DFT results

Compound	Space group	observed	Functional	Result
Mn3SeS2	Immm	-	r²SCAN+rVV10	hole mass in the heaviest direction 1.14 mₑ; holes' distance to the next band at their edge 0.10 eV; electrons' least distance to the next band, among the states near their edge 0.07 eV; holes' least distance to the next band, among the states near their edge 0.06 eV
HfGe2Te5	Cmcm	-	r²SCAN+rVV10	hole mass in the heaviest direction 6.91 mₑ; holes' distance to the next band at their edge 0.48 eV; electrons' least distance to the next band, among the states near their edge 0.27 eV; holes' least distance to the next band, among the states near their edge 0.33 eV; distance from the electrons' edge to the other spin's 0.00 eV; distance from the holes' edge to the other spin's 0.00 eV
Ga2Te3	Imm2	Ga2Te3 (α, cubic, F-43m): hole mass 0.23 m_e	r²SCAN+rVV10	hole mass in the heaviest direction 3.85 mₑ; holes' distance to the next band at their edge 1.75 eV; electrons' least distance to the next band, among the states near their edge 0.08 eV; holes' least distance to the next band, among the states near their edge 0.84 eV; mean mass of the heavier carrier 0.60 mₑ
ordered In0.25Ga0.75Se	R3m	-	r²SCAN+rVV10	hole mass in the heaviest direction 1.57 mₑ; holes' distance to the next band at their edge 1.26 eV; electrons' least distance to the next band, among the states near their edge 0.25 eV; holes' least distance to the next band, among the states near their edge 1.16 eV; mean mass of the heavier carrier 0.35 mₑ